Simulation summary

MgZnO2 [P3m1] | LDA+U (remark: doubtful: it includes the strain energy of another functional's geometry) | energy relative to the Cm structure -1.47 meV/atom
cubic ordered KTa0.5Nb0.5O3 [Fm-3m] | MACE-MPA-0 (machine-learned potential) | energy relative to the Cm structure 2.30 meV/atom
tetragonal SrRh2SiGe [P4/nmm] | WC (remark: doubtful: it includes the strain energy of another functional's geometry) | energy relative to the Cm structure 61.90 meV/atom
CuZr [R-3m] | WC (remark: doubtful: it includes the strain energy of another functional's geometry) | energy relative to the Cm structure 334.0 meV/atom
hexagonal Au2SnBi [P-6m2] | rMS-RPBEl (remark: doubtful: it includes the strain energy of another functional's geometry) | energy relative to the Cm structure 17.22 meV/atom